Simulation summary

Task: estimate the rev-vdW-DF2 result for the band of the antisymmetric Hf-Cl stretch of Cl bonded to Hf (one mode per cell) at the reacting site before the step O-HfCl3* + iPrOH → O-HfCl2(OiPr)* + HCl (earlier: HfCl4 binds at O-H and loses Cl as HCl) on α-cristobalite SiO2(101) surface with 4.9 single silanol groups per nm² (lateral cell size 1.6 nm²) (remark: not checked against measurements; less sure, as it couples to atoms that were held).
Answer: infrared intensity per cell for polarization perpendicular to the surface 3.1 km/mol

Task: estimate the GGA-PBEsol result for the band of the antisymmetric Hf-O stretch of O bonded to three Hf (mixed with the symmetric Hf-O stretch of OH bonded to two Hf; the 3rd highest in wavenumber of 3 such; one mode per cell) at the reacting site after the step O-H* + HfCl4 → O-HfCl3* + HCl on hydroxylated m-HfO2(001) with 7.6 bridging OH/nm² (lateral cell size 1.1 nm²) (remark: not checked against measurements; the product may have lower forms; less sure, as it couples to atoms that were held; rough, from few k-points).
Answer: in-plane IR intensity per cell (x + y) 9.2 km/mol

Task: estimate the GGA-PBEsol result for the band of the symmetric Ge-Si stretch of Si bonded to two Ge (one mode per cell) at the reacting site after the step SiH2* → Si* + H2(g) (bridging the two atoms of one dimer (Ge and Ge)) on Si(001)-(2×1) with its outermost layer of Ge, otherwise H-terminated (lateral cell size 2.4 nm²) (remark: not checked against measurements; the product may have lower forms).
Answer: infrared intensity per cell for polarization perpendicular to the surface 0.6 km/mol

Q: What does GGA-PBEsol give for the band of the skeletal bend at W bonded to five F and O (mixed with the Ru-F stretch of F bonded to Ru and W; one mode per cell) at the reacting site after the step WF6 → WF5* + F* on Ru(0001) surface with a (2×2) overlayer of O in hcp hollows at 0.25 ML coverage (lateral cell size 1.0 nm²) (remark: not checked against measurements; the product may have lower forms)?
A: The infrared intensity per cell for polarization perpendicular to the surface is 0.0 km/mol.

Task: estimate the GGA-PBEsol result for the band of the wag of NH2 bonded to two Ir (the lower in wavenumber of 2 such; one mode per cell) at the reacting site after the step N2H4 → NH2* + NH2* (N2H4 dissociates at its N-N bond) on Ir(111) (clean) (lateral cell size 1.0 nm²) (remark: not checked against measurements; the product may have lower forms).
Answer: infrared intensity per cell for polarization perpendicular to the surface 0.0 km/mol

Q: What does rev-vdW-DF2 give for the band of the O-C stretch of CH2 bonded to C and O (mixed with the C-C stretch of CH3 bonded to C; 2 modes per cell) at the reacting site after the step O-H* + Si(OEt)4 → O-Si(OEt)3* + EtOH on a-InGaZnO4 terminated by OH at an areal density of 6.9 nm⁻² (lateral cell size 1.2 nm²) (remark: not checked against measurements; one small patch, and a learned potential made the glass; the product may have lower forms)?
A: The infrared intensity per cell for polarization perpendicular to the surface is 71 km/mol.

Task: estimate the r2SCAN+rVV10 result for the band of the antisymmetric N-H stretch of weakly hydrogen-bonded NH2 bonded to Si (mixed with the symmetric N-H stretch of hydrogen-bonded NH2 bonded to Si; one mode per cell) at the reacting site before the step N-H* + HfCl4 → N-HfCl3* + HCl on Si3N4 (amorphous, surface NH2: 4.3 nm⁻², surface NH: 4.3 nm⁻²) (lateral cell size 1.2 nm²) (remark: not checked against measurements; one small patch, and a learned potential made the glass).
Answer: infrared intensity per cell for polarization perpendicular to the surface 2.8 km/mol

Task: estimate the r2SCAN+rVV10 result for the band of the bend of CH bonded to two C (mixed with the skeletal bend at C bonded to two C and Si; the 8th highest in wavenumber of 9 such; one mode per cell) at the reacting site after the step O-H* + SiPh(OMe)3 → O-SiPh(OMe)2* + MeOH on hydroxylated α-Al2O3(0001) surface with 15.3 bridging OH groups per nm² (lateral cell size 1.4 nm²) (remark: not checked against measurements; the product may have lower forms).
Answer: infrared intensity per cell for polarization perpendicular to the surface 16 km/mol